According to r²SCAN+rVV10, the reaction HCl(g) → Cl* + H* (dissociative adsorption) at two atoms of one trimer (bare As and bare As) on clean GaAs(111)B(2×2) slab (surface supercell of 1.66 nm²) has a R(Cl-As) in the transition-state geometry, new bond of 2.94 angstrom, a R(H-As) in the transition-state geometry, new bond of 1.53 angstrom, a transition-state interatomic distance of the Cl–H bond broken in the reaction of 2.19 angstrom and a lower limit of the transition-state imaginary frequency of 430 cm⁻¹.